Calculated properties

formula	case	functional	remark	initial-state contribution to the zinc 1s binding-energy shift, averaged over the 7 atoms bonded to 4 O and referenced to the average of all zinc atoms [eV]	initial-state contribution to the zinc 1s binding-energy shift, averaged over the 4 atoms bonded to 5 O and referenced to the average of all zinc atoms [eV]
amorphous Ga-Zn oxide (Ga:Zn = 5:1)	12 Zn atoms, defect-free, quenched sample 3	r2SCAN meta-GGA	not checked against measurements; a learned potential made the glass	-0.02	0.01